Simulation summary

rev-vdW-DF2 predicts that the band of the torsion of OH bonded to Si (mixed with the bend of HfH bonded to five C, N and O; the lower in wavenumber of 2 such; one mode per cell) at the reacting site after the step O-Hf(C5H5)(NMe2)2* → O-HfH(C5H5)(NMe2)* + MeN=CH2 (earlier: HfCp(NMe2)3 binds at O-H and loses NMe2 as HNMe2) on low-cristobalite SiO$_2$(101) (single-silanol coverage: 4.9 nm⁻²) (1.6 nm² cell) (remark: such values missed their lab check in r2SCAN+rVV10; the product may have lower forms; less sure, as it couples to atoms that were held) has a harmonic frequency of 441 1/cm.
PBEsol at r²SCAN's lattice predicts that a pair made of a substitutional B dopant and a substitutional S dopant in diamond cubic silicon (charge +1, C3v symmetry, local vibrational mode: the only one, 2-fold degenerate) has a vibrational wavenumber in the harmonic approximation using a cell with 64 sites and a single k point of 692 1/cm.